Simulation summary

| formula | space group | theory | result |
|---|---|---|---|
| RhIrO4 | Pmn21 | DFT (r2SCAN) | spectral width of the hyperbolic region 0.00 eV; C* (CIE L*C*h) 13; L* value 52; colour coordinate a* 3; CIELAB b* -13; smallest principal value of ħω_p 2.99 eV |
| ScPtAl | Pnma | DFT (r2SCAN) | spectral width of the hyperbolic region 0.00 eV; C* (CIE L*C*h) 2; L* value 76; colour coordinate a* 0.00; CIELAB b* 2; smallest principal value of ħω_p 2.82 eV |
| Ba2Pt | R-3m | r²SCAN+rVV10 | spectral width of the hyperbolic region 0.00 eV; C* (CIE L*C*h) 25; L* value 68; colour coordinate a* -10; CIELAB b* 23; smallest principal value of ħω_p 2.59 eV |
| Sc2PtAu | Fm-3m | DFT (r2SCAN) | spectral width of the hyperbolic region 0.00 eV; C* (CIE L*C*h) 31; L* value 68; colour coordinate a* 14; CIELAB b* 28; smallest principal value of ħω_p 6.17 eV |
| Mg2PdGa3 | Cmcm | DFT (r2SCAN) | spectral width of the hyperbolic region 0.00 eV; C* (CIE L*C*h) 2; L* value 88; colour coordinate a* -1; CIELAB b* 1; smallest principal value of ħω_p 4.47 eV |
| Ta2WTe6 | P3m1 | DFT (r2SCAN) | spectral width of the hyperbolic region 0.06 eV; C* (CIE L*C*h) 3; L* value 70; colour coordinate a* -3; CIELAB b* 0.00; smallest principal value of ħω_p 0.55 eV |
| θ-tantalum nitride | - | DFT (r2SCAN) | spectral width of the hyperbolic region 0.00 eV; L* value 70; plasmonic FOM (−Re ε/Im ε) at 633 nm 0.00; reflectance (633 nm) 41 %; visible light transmittance of a film 10 nm thick 32 % |
| Zr2SiAs3 | P-4m2 | r²SCAN+rVV10 | spectral width of the hyperbolic region 0.00 eV; C* (CIE L*C*h) 2; L* value 75; colour coordinate a* 0.00; CIELAB b* -2; smallest principal value of ħω_p 1.79 eV |
| Bi2SnTe2 | I4/mmm | DFT (r2SCAN) | spectral width of the hyperbolic region 0.00 eV; C* (CIE L*C*h) 3; L* value 90; colour coordinate a* 2; CIELAB b* -2; smallest principal value of ħω_p 5.64 eV |
| Sr2MgZn3 | P-6m2 | DFT (r2SCAN) | spectral width of the hyperbolic region 0.00 eV; C* (CIE L*C*h) 11; L* value 86; colour coordinate a* -5; CIELAB b* 10; smallest principal value of ħω_p 4.84 eV |
| ZrCuSb | P63/mmc | DFT (r2SCAN) | spectral width of the hyperbolic region 0.00 eV; C* (CIE L*C*h) 2; L* value 77; colour coordinate a* -1; CIELAB b* 2; smallest principal value of ħω_p 2.52 eV |
| YAu6 | R-3 | DFT (r2SCAN) | spectral width of the hyperbolic region 0.00 eV; C* (CIE L*C*h) 9; L* value 81; colour coordinate a* -3; CIELAB b* 9; smallest principal value of ħω_p 5.33 eV |
| ZrGa2 | Cmmm | r²SCAN+rVV10 | spectral width of the hyperbolic region 0.00 eV; C* (CIE L*C*h) 2; L* value 78; colour coordinate a* 1; CIELAB b* -1; smallest principal value of ħω_p 3.53 eV |
| Mg6Ta2SiC | P3m1 | DFT (r2SCAN) | spectral width of the hyperbolic region 0.00 eV; C* (CIE L*C*h) 4; L* value 90; colour coordinate a* 1; CIELAB b* 4; smallest principal value of ħω_p 2.24 eV |
| MgTe3 | Im-3m | r²SCAN+rVV10 | spectral width of the hyperbolic region 0.00 eV; C* (CIE L*C*h) 40; L* value 93; colour coordinate a* -5; CIELAB b* 40; smallest principal value of ħω_p 8.13 eV |
| K5CdAs2 | P-3m1 | r²SCAN+rVV10 | spectral width of the hyperbolic region 0.00 eV; C* (CIE L*C*h) 8; L* value 56; colour coordinate a* -6; CIELAB b* -6; smallest principal value of ħω_p 1.46 eV |
| YBi2Te | Cmcm | DFT (r2SCAN) | spectral width of the hyperbolic region 0.31 eV; C* (CIE L*C*h) 4; L* value 82; colour coordinate a* -1; CIELAB b* 4; smallest principal value of ħω_p 1.19 eV |
| Heusler Pd2TiAl | Fm-3m | DFT (r2SCAN) | spectral width of the hyperbolic region 0.00 eV; C* (CIE L*C*h) 9; L* value 74; colour coordinate a* -7; CIELAB b* 5; smallest principal value of ħω_p 4.18 eV |
| MoS4 | R-3 | DFT (r2SCAN) | spectral width of the hyperbolic region 0.00 eV; C* (CIE L*C*h) 8; L* value 49; colour coordinate a* 7; CIELAB b* 3; smallest principal value of ħω_p 0.02 eV |
| Li2NiGe | F-43m | DFT (r2SCAN) | spectral width of the hyperbolic region 0.00 eV; C* (CIE L*C*h) 23; L* value 81; colour coordinate a* 1; CIELAB b* 23; smallest principal value of ħω_p 6.83 eV |
| TiMoP2 | P-6m2 | DFT (r2SCAN) | spectral width of the hyperbolic region 0.00 eV; C* (CIE L*C*h) 2; L* value 78; colour coordinate a* 2; CIELAB b* -1; solar absorption efficiency of a flat surface 47 % |
| YPdGa2 | Cmcm | DFT (r2SCAN) | spectral width of the hyperbolic region 0.00 eV; C* (CIE L*C*h) 4; L* value 77; colour coordinate a* 0.00; CIELAB b* 4; smallest principal value of ħω_p 4.29 eV |
| YAl2Ge2 | P-3m1 | DFT (r2SCAN) | spectral width of the hyperbolic region 0.51 eV; C* (CIE L*C*h) 2; L* value 72; colour coordinate a* -1; CIELAB b* -2; smallest principal value of ħω_p 1.83 eV |
| PdCu2Al6 | P-62m | DFT (r2SCAN) | spectral width of the hyperbolic region 0.00 eV; C* (CIE L*C*h) 3; L* value 85; colour coordinate a* 1; CIELAB b* -3; smallest principal value of ħω_p 6.01 eV |
| PtSbTe | P213 | r²SCAN+rVV10 | spectral width of the hyperbolic region 0.00 eV; C* (CIE L*C*h) 2; L* value 77; colour coordinate a* -2; CIELAB b* -1; smallest principal value of ħω_p 4.01 eV |
| MgPdSn | P-62m | DFT (r2SCAN) | spectral width of the hyperbolic region 0.00 eV; C* (CIE L*C*h) 2; L* value 81; colour coordinate a* -1; CIELAB b* 1; smallest principal value of ħω_p 4.69 eV |
| LiMgPt2Sb2 | P-4m2 | DFT (r2SCAN) | spectral width of the hyperbolic region 0.00 eV; C* (CIE L*C*h) 56; L* value 83; colour coordinate a* 3; CIELAB b* 56; smallest principal value of ħω_p 6.22 eV |
| Cu2Al | I4/mmm | DFT (r2SCAN) | spectral width of the hyperbolic region 0.00 eV; C* (CIE L*C*h) 16; L* value 77; colour coordinate a* 16; CIELAB b* 3; smallest principal value of ħω_p 6.47 eV |
| CuSbTe | Cmcm | DFT (r2SCAN) | spectral width of the hyperbolic region 1.39 eV; C* (CIE L*C*h) 3; L* value 79; colour coordinate a* -3; CIELAB b* -1; smallest principal value of ħω_p 1.82 eV |
| shandite Ni3Sn2S2 | - | r²SCAN+rVV10 | spectral width of the hyperbolic region 0.00 eV; C* (CIE L*C*h) 6; L* value 75; colour coordinate a* 2; CIELAB b* 5; smallest principal value of ħω_p 2.51 eV |
| Mg6AuGa2 | P-62m | DFT (r2SCAN) | spectral width of the hyperbolic region 0.00 eV; C* (CIE L*C*h) 2; L* value 90; colour coordinate a* 1; CIELAB b* 2; smallest principal value of ħω_p 4.73 eV |
| CaIn | Pm-3m | DFT (r2SCAN) | spectral width of the hyperbolic region 0.00 eV; colour coordinate a* 10; CIELAB b* 2; smallest principal value of ħω_p 6.38 eV; solar absorption efficiency of a flat surface 33 %; plasmonic FOM (−Re ε/Im ε) at 555 nm 1.00 |